DFT results

1. MgZnGa (space group P4/nmm): PBEsol energy of formation -0.12 eV/atom
2. CsBS2 (space group I4/mcm): r2SCAN energy of formation -0.98 eV/atom
3. Zn2P2Se6 (zinc phosphorus triselenide) (space group R-3): rev-vdW-DF2 energy of formation -0.28 eV/atom
4. LuAuSi (space group P-6m2): r2SCAN energy of formation -0.81 eV/atom
5. SrHf4(PO4)6 (space group R-3): r2SCAN energy of formation -3.06 eV/atom
6. Na2Nb2Si3O12 (space group P213): r2SCAN energy of formation -2.82 eV/atom
7. CeTh2O6 (space group Immm): r2SCAN energy of formation -4.03 eV/atom
8. DyWB4 (space group Pbam): r2SCAN energy of formation -0.66 eV/atom